DFT results

## monoclinic HfO2 [P21/c], N on O's site next to Zr on Hf's site, charge 0, spin 1/2, on the O site with 3 Hf at a mean 2.08 Å, about C1 symmetry, nucleus: O with 3 Hf at 2.05 to 2.13 Å, 2.79 Å from the atom with the most spin
PBEsol on HSE06 geometries results
remark: this charge is never the stable one
isotropic ¹⁷O hyperfine coupling a: -5.74 MHz
axial ¹⁷O hyperfine coupling b (A∥ = a + 2b): -6.57 MHz
net spin on the atom (in its Voronoi cell): 0.042 electrons

## alpha-Al2O3, C_O-Cu_i, charge 0, spin 1/2, about C1 symmetry, nucleus: O with 4 Al at 1.88 to 2.12 Å and 1 Cu at 2.06 Å, 2.06 Å from the atom with the most spin
HSE results
isotropic ¹⁷O hyperfine coupling a: -35.1 MHz
axial ¹⁷O hyperfine coupling b (A∥ = a + 2b): -8.07 MHz
quadrupole coupling eQVzz/h of ¹⁷O: 1.45 MHz
field-gradient asymmetry η: 0.85
net spin on the atom (in its Voronoi cell): 0.043 electrons
net s spin on the atom (in its PAW sphere): 0.004 electrons